First-principles data

Formula  System  Method  Remark  Transition-state energy above the adsorbed reactants [eV]  ΔETS (vs. separated reactants) [eV]  ΔE‡_rev (adsorbed products → TS) [eV]  Overall kinetic barrier (largest E_later − E_earlier over all pairs of states, counting desorption) [eV]
α-cristobalite SiO2(101) with 4.9 single silanols per nm²  reaction O-B(OMe)2* + H2O → O-B(OH)(OMe)* + MeOH (co-reactant's ligand exchange; following O-H* + B(OMe)3 → O-B(OMe)2* + MeOH; the grafted B is bonded to one O of the surface), 1.63 nm² cell  HSE06-D3(BJ)//r2SCAN+rVV10  r2SCAN+rVV10 missed its lab check on barriers; a higher saddle may lie on the way  0.90  0.16  0.59  1.03